Computed values

## a Si dangling bond (backed by three Si) with added F near the interface of nitrided SiO2 on Si(001), 1.4 Å into the Si from interface 1
HISS results
remark: one site in one model; shallow levels aren't counted; a lower structure may be missing
most stable charge state over the full Si bandgap: 0.00 e

## an O vacancy near the interface of Si4O5N2 on Si(001), 4.3 Å into the amorphous Si4O5N2 from interface 1, at a site bonded to 2 Si
TASK results
remark: one site in one model; shallow levels aren't counted
most stable charge state over the full Si bandgap: 0.00 e

## twofold-coordinated N with a dangling bond (bonded to two Si) near the Si₃N₄/Si(001) interface, a-Si₃N₄ side of interface 1, d = 3.1 Å
HSE06 results
remark: one site in one model; shallow levels aren't counted
most stable charge state over the full Si bandgap: -1 e

## interstitial hydrogen near the interface between Si₂N₂O and Si(001), site in a-Si₂N₂O at 4.5 Å from interface no. 2, bound to 1 N in the +1 state and to 2 Si in the -1 state
HSE06 results
remark: one site in one model; shallow levels aren't counted; its depth differs with its charge
most stable charge state over the full Si bandgap: 1 e